Within vdW-DF, aluminium sulphide (C2/m) (remark: without LO-TO splitting) is found to have a maximum zone-center phonon frequency (no LO-TO splitting) of 520 cm-1.

Within PBEsol, MgHf2B6 (P6/mmm) (remark: without LO-TO splitting) is found to have a maximum zone-center phonon frequency (no LO-TO splitting) of 856 cm-1.

LaAuGa2 intermetallic (R-3m) was studied in PET-OMAD-S (machine-learned potential) (remark: without LO-TO splitting), where its maximum zone-center phonon frequency (no LO-TO splitting) equals 177 cm-1.

Within MACE-MPA-0 (machine-learned potential), TaTiW2 (Imm2) (remark: without LO-TO splitting) is found to have a maximum zone-center phonon frequency (no LO-TO splitting) of 255 cm-1.

Within PET-OMAD-S (machine-learned potential), magnesium mercury germanide (Mg2HgGe) (Fm-3m) (remark: without LO-TO splitting) is found to have a maximum zone-center phonon frequency (no LO-TO splitting) of 188 cm-1.

hafnium zirconium silicide (HfZrSi) (P63/mmc) was studied in PET-OMat-S (machine-learned potential) (remark: without LO-TO splitting), where its maximum zone-center phonon frequency (no LO-TO splitting) equals 285 cm-1.

AgAlSn intermetallic (F-43m) was studied in PET-OMat-S (machine-learned potential) (remark: without LO-TO splitting), where its maximum zone-center phonon frequency (no LO-TO splitting) equals 164 cm-1.

HfNi2Cu intermetallic (I-4m2) was studied in PBEsol (remark: without LO-TO splitting), where its maximum zone-center phonon frequency (no LO-TO splitting) equals 224 cm-1.